DFT-LDA gives bismuth substituting for lead in rhombohedral La2PbTiO6 [R3] (1 in 4) (remark: doubtful: it includes the strain energy of another functional's geometry) a ΔE_sub of 1.14 eV.
SevenNet-0 (machine-learned potential) gives a neutral ruthenium-site vacancy in tetragonal ScZrRuGa [P4mm] (32-atom cell, from the pure elements) an E_f of 1.83 eV.